First-principles data

Within HSE06 hybrid DFT, an N dangling bond (backed by two Si) with added H near the interface of SiO2 on Si3N4 (model 2) (within non-crystalline Si<sub>3</sub>N<sub>4</sub>, 1.6 Å from interface no. 2) (remark: one site in one model; one charge is only metastable; the glass itself may hold the carrier; a lower structure may be missing; the carrier is trapped on other atoms nearby; this method missed its lab check) is found to have a (+1/0) charge transition level above the VBM of amorphous Si<sub>3</sub>N<sub>4</sub> of -0.05 eV.